DFT results

With r2SCAN with semicore states, we obtain for an O atom (bonded to 1 In, 1 Ga and 1 Zn at 1.83 to 2.09 Å) in amorphous InGaZnO4 of low density (4.75 g/cm³) (defect-free, quenched sample 3) (remark: such values missed their lab check; a learned potential made the glass) a quadrupole coupling C_Q of ¹⁷O of 4.39 MHz.